Compound  Space group  Theory  Result
orthorhombic Ga(NH₂)F₂  Amm2, no. 38  r2SCAN+rVV10  computed least direct gap 5.26 eV
CsGaSiTe4  I-4  r2SCAN  net magnetic moment 0.00 μB/atom
monoclinic IrSiS  P2₁/c, no. 14  HSE06  computed least direct gap 1.94 eV
GaSeBr  P21/c  G₀W₀@r2SCAN  least direct gap by G0W0 from r2SCAN 3.99 eV; excess of the least direct gap over the band gap by G0W0 from r2SCAN 0.00 eV